Computed values

compound; symmetry; case; theory; result
Li3Ni4SbO8; C2/m; neutral O vacancy; r2SCAN+U; vacancy-induced change in total magnetic moment 0.00 Bohr magnetons
Al2GaN3; Cm; neutral vacant nitrogen site; r2SCAN meta-GGA; vacancy-induced change in total magnetic moment 1 Bohr magnetons
spinel SnInCuS4; Imma; -; r2SCAN+rVV10; bulk modulus 82 GPa
V9NiO15; P-1; (10-1) surface; r2SCAN meta-GGA; surface energy per unit area 1.4 J/m²
Ca2Mn(PO4)2·2H2O; P-1; -; r2SCAN+U+rVV10; net magnetization 0.0 μB per atom
Be2Y2SiO7; P-421m; (100) surface; r2SCAN meta-GGA; surface energy per unit area 1.4 J/m²
Cu8PbSi3S12; P1; -; B3LYP; "theoretical band-gap energy (incl. SOC) 1.02 eV; D_calc 4.09 g/cm3; decomposition energy ΔEd (compound minus competing phases) 37 meV atom⁻¹"
SbN9; P-1; (110) surface; r2SCAN+rVV10; surface energy per unit area 0.2 J/m²
Ni2Sr3O6; I4/mmm; -; r2SCAN meta-GGA; "D_calc 5.51 g/cm3; decomposition energy ΔEd (compound minus competing phases) 38 meV atom⁻¹; cohesive energy (E_coh) 5.05 eV per atom; total DOS at the Fermi energy 0.22 per eV per atom"
Co2FeMn; P4/mmm; single molybdenum impurity atom; r2SCAN meta-GGA; "solution enthalpy ΔH_sol of molybdenum 0.14 eV; molybdenum solution energy E_sol at saturation 0.14 eV; V(cell with one Mo solute) − V(pristine cell) 6.6 Å³"
In27As26N; P1; -; HSE06 hybrid DFT; theoretical energy gap 0.2 eV
α-Mg2SiO4; -; -; DD-RSH-CAM; theoretical Eg^dir − Eg (DD-RSH-CAM) 0.00 eV
OsSbS; P21/c; (11-1) surface; r2SCAN+rVV10; surface energy per unit area 1.5 J/m²
Ag9Mg3La2; C222; -; r2SCAN meta-GGA; mean atomic volume 21 Å^3/atom
Ruddlesden-Popper Sr3Fe2O6; I4/mmm; (001) surface; the study of adsorption in HSE06+D4 (starting from r2SCAN's structures); "H2O adsorption energy (HSE06+D4) -0.83 eV; NH3 adsorption energy (HSE06+D4) -0.66 eV; E_ads(H2O) − E_ads(NH3) (HSE06+D4) -0.17 eV"
MgCd7O8; P3m1; Co on Mg's site; the study of a defect in HSE06 (with r2SCAN's lattice and size correction); "HSE06 donor ionization energy 0.20 eV; HSE06 trap depth of the deepest defect level, relative to the nearest band edge 0.20 eV"